Calculated properties

| formula | space group | case | theory | remark | result |
|---|---|---|---|---|---|
| RuAl (ruthenium aluminide) | #221 | unsupported (110) film with a thickness of 1.9 nm, made, 9 monolayers, 300 K, transport along [001] | PBEsol + non-self-consistent spin-orbit coupling on rescaled r2SCAN geometries | not checked against measurements; functionals differ widely on its moments | ballistic Landauer conductance per unit width at μ − E_F = -0.2 eV 27.9 G₀/nm; ballistic Landauer conductance per unit width at μ − E_F = -0.1 eV 28.4 G₀/nm; ballistic Landauer conductance per unit width at μ − E_F = +0.1 eV 27.5 G₀/nm; ballistic Landauer conductance per unit width at μ − E_F = +0.2 eV 23.8 G₀/nm |
| removal of one chlorine atom from an isolated AlF₂Cl molecule to leave AlF₂ | - | - | CCSD(T)//ωB97X-D3(BJ) | not checked against measurements | bond dissociation energy D_0 5.00 eV |
| NbAs (niobium arsenide) | #109 | unsupported (001) film with a thickness of 1.18 nm, made, 8-atomic-layer asymmetric slab, ordered F adsorption on the Nb-terminated top side at 8.3 × 10¹⁴ atoms/cm², 300 K, conduction along the high-conductance in-plane <100> axis | r2SCAN meta-GGA | not checked against measurements; for the clean film: magnetic here, unlike the bulk, perhaps spuriously | ballistic conductance relative to the clean film along the same crystal direction 1.70 |
| Zr(NMe2)4 adsorbed on Si(100)-(2×1), with one H on each dimer atom | - | molecularly adsorbed at 0.85 per nm² | r2SCAN+rVV10 | - | adsorbate net charge from Bader analysis 0.01 e; vacuum energy level shift on adsorption -0.22 eV |
| amorphous In-Ga-Zn oxide (In:Ga:Zn = 10:1:1) | - | In atom (bonded to 5 O at 2.06 to 2.21 Å) (the 3rd highest in coupling of 3 such), defect-free, quenched sample 1 | LAK on r2SCAN geometries | such values missed their lab check, which had only other elements; a learned potential made the glass | ¹¹⁵In C_Q -278 MHz |
| amorphous InGaZnO4 (cooled at 270 K/ps) | - | Ga atom (bonded to 4 O; 3.37 Å from the defect) at interstitial H (charge -1; as a hydroxyl; nearest metals Zn at 2.3 Å, In at 2.5 Å, In at 2.6 Å, In at 2.7 Å and In at 2.9 Å) | r2SCAN meta-GGA | not checked against measurements; a learned potential made the glass; metals trap two of the electrons, and in HSE06 such forms are almost never as stable as charge +1; without the cell's charged background, about 0.2 eV higher per unit of positive charge; with the core hole its sign may differ | initial-state Ga 1s binding energy relative to the average for gallium in the defect-free film 0.18 eV; initial-state Ga 1s core-level binding energy shift relative to the same atom in the defect-free structure -0.50 eV |
| SiCl(OH)₂⁺ + OH + 2e⁻ channel in electron ionization of gas-phase SiCl(OH)₃ | - | - | CCSD(T)//ωB97X-D3(BJ) | not checked against measurements | 0 K thermochemical threshold energy 12.94 eV |
| the gas-phase silylation Ru(C2H5)Cp(CO)2 + SiHCl3 → Ru(SiCl3)Cp(CO)2 + C2H6 | - | - | ωB97X-D3(BJ) | - | distance between the Ru and C atoms of the reacting bond in the first reactant 2.13 angstrom; Mayer bond order (MBO) of the reactive Ru–C bond in the first reactant 0.91; net charge on the Ru atom in reactant 1 by Hirshfeld partitioning 0.33 e; length of the reacting H–Si bond in the second reactant 1.47 angstrom; MBO of the reacting H–Si bond in reactant 2 0.94 |
| the gas-phase dissociation Ir(NH2)3⁻ → Ir(NH2)2 + NH2⁻ | - | - | ωB97M-V//ωB97X-D3(BJ) | not checked against measurements; includes a large, rough spin-orbit shift | dissociation energy (T = 0 K) 2.65 eV |
| rutile TiO₂ with 1 Ti replaced by Be and 1 oxygen vacancy in a supercell of 16 formula units | - | minimum-energy configuration among those examined, no residual stress, sp. gr. P1, rutile parent-cell axes (a ≤ b) | DFT-LDA | the same calculation in r2SCAN+rVV10 missed its lab check; the rutile cell is partly reconstructed; the rutile cell can't hold a distortion that may lower it; the cell is polar, so this may be a frozen ferroelectric's response; undoped rutile TiO2 comes out much too soft | frequency of the soft mode polarized along a 183 cm-1; soft phonon frequency for polarization along b 189 cm-1; c-axis soft-mode frequency 78 cm-1; relative contribution of the soft mode to the lattice dielectric constant along a 0.39; fractional soft-mode contribution to ε_ion along b 0.13; soft-mode dielectric strength normalised to the sum over all polar phonons (E ∥ c) 0.42 |
| anatase-phase TiO₂ with 1 Ba substituted for Ti and 1 O atom removed in a cell of 8 formula units | - | lowest in energy of the arrangements tried, relaxed to σ_ij = 0, Cm space group | r2SCAN+rVV10 | not checked against measurements; the anatase cell is probably only metastable; the anatase cell is partly reconstructed | mean Ti–X distance (X = bonded atom) 1.905 angstrom; effective co-ordination number of titanium 5.1; mean Ba–X distance (X = bonded atom) 2.708 angstrom; effective co-ordination number of barium 6.9 |
| the gas-phase dissociative electron attachment e⁻ + WO(OMe) → WO⁻ + OCH3 | - | - | PBE0-D3(BJ)//ωB97X-D3(BJ) | not checked against measurements | 0 K thermochemical threshold energy 3.44 eV |
| adsorbed HfCl₄ on Hf/N-terminated HfN(100) | - | - | RPBE//rev-vdW-DF2 | the same calculation in rev-vdW-DF2 missed its lab check on binding energies; the program warned about an electronic state | harmonic Gibbs free energy of adsorption at 10 Pa and 200 °C -1.14 eV; harmonic Gibbs free energy of adsorption at 10 Pa and 300 °C -0.85 eV; harmonic Gibbs free energy of adsorption at 10 Pa and 400 °C -0.57 eV |
| a free-standing (100) film of 6 cation layers cut from monoclinic (P21/c) HfO2 | - | with 1 NH3 taken up on each face per 27 Å² cell | LDA on r2SCAN+rVV10 geometries | not checked against measurements | E_surf (mean of both faces, relative to the crystal and free NH3 at 0 K) 0.87 J m⁻²; energy measured from the monoclinic (P21/c) bulk and a reservoir of free NH₃ at 0 K 245.7 meV per cation; average adsorption energy E_ads per NH₃ molecule, referenced to the clean slab (negative if favourable) -1.981 eV |
| the reaction W(CH3C(CH2)(CH3)N)((CH3)3CN)(N(CH3)2)2* → W((CH3)3CN)(N(CH3)2)2* + CH3C(CH2)(CH3)N* on W(110) | - | - | RPBE//rev-vdW-DF2 | this method puts whole depositions too far uphill | reaction energy with each species adsorbed separately -1.61 eV |
| bare (100) face of TiN | - | intact adsorbed W(CO)6, surface concentration Γ = 0.86 nm⁻² | r2SCAN on r2SCAN+rVV10 geometries | - | adsorbate-modified work function 3.86 eV |
| the aqueous cleavage of the Si-N bond of Si(NH2)3-NH2 (a cluster model of silicon nitride) by water (helped by H2PO4⁻) | - | 3 further explicit waters, etchant at 1 mol/L, associative path | PBE0-D3(BJ)/SMD//B3LYP-D4 | this method missed its lab check; in ωB97M-V/SMD it lies below a neighboring minimum, so is no barrier from that side | relative Gibbs energy of TS4 (hydrogen transfer, 25 °C, separated reactants taken as zero) 0.4 kJ mol⁻¹; G(TS5) − G(separated reactants) at 25 °C for the step with 2 H transfers -15.9 kJ mol⁻¹ |
| gaseous Mo(CH3O)Cl3 | - | - | ωB97M-V//ωB97X-D3(BJ) | - | GS spin multiplicity 3 |
| WC (tungsten carbide) | #187 | unsupported (11-20) film with a thickness of 1.75 nm, made, 12 monolayers, 300 K, transport along [0001] | RPBE on rescaled r2SCAN geometries | not checked against measurements; functionals differ widely on its moments; another spin state competes | ballistic conductance per unit width 7.91 G₀/nm; G_ballistic/A 0.348 ×10¹⁵ S/m²; specific ballistic conductance (G/A) divided by its bulk value 1.52; conductivity ratio σ/σ_bulk assuming equal, constant relaxation times 1.04 |
| aqueous conversion of [Ni(C3H5NO2S)(H2O)3] (octahedral, triplet, ligand bound by 1 amine N, 1 carboxyl O and 1 thiol S) to [Ni(C3H5NO2S)(H2O)2] (square pyramidal, triplet, ligand bound by 1 amine N, 1 carboxyl O and 1 thiol S) | - | balanced by liquid water; ligand, in any protonation state: L-cysteinate | r2SCAN-D4/SMD//B3LYP-D4 with no outer waters | not checked against measurements | standard Gibbs energy change (ΔG°, 25 °C) 19.2 kJ mol⁻¹ |
| SiH₃SiH₂(a) → SiH₃(a) + SiH₂(a), NiSi(111), Ni/Si termination | - | - | rev-vdW-DF2 | not checked against measurements | reaction energy with each species adsorbed separately -0.59 eV |
| amorphous 1:1:2 indium-gallium-zinc oxide | - | O atom (bonded to 2 In, 1 Ga and 1 Zn at 1.85 to 2.30 Å), no defects, quench #1 | r2SCAN meta-GGA | such values missed their lab check; a learned potential made the glass | oxygen-17 quadrupolar coupling C_Q 2.79 MHz; asymmetry parameter of the nuclear quadrupole interaction 0.60 |
| a Si vacancy near the interface of SiO2 on the polar faces of 4H-SiC | - | 1.3 Å into the 4H-SiC from interface 2, the C face, (000-1), of 4H-SiC against SiO2, at a site bonded to 4 C | HSE06 hybrid DFT | one site in one model; the defect moves or rebonds away from this site | M_tot (spin) for charge state +2 0.00 μ_B; d(C–C), shortest across the vacancy in the +2 charge state 1.50 angstrom |
| bare Ta(110) surface | - | ordered monolayer of the carboxylic acid C5H10O2 (R-COOH → RCOO* + ½ H2, R = butyl), 5.21 × 10¹⁴ molecules/cm², 2 per cell | BEEF-vdW on rev-vdW-DF2 geometries | not checked against measurements | work function Φ of the uncoated substrate 5.01 eV |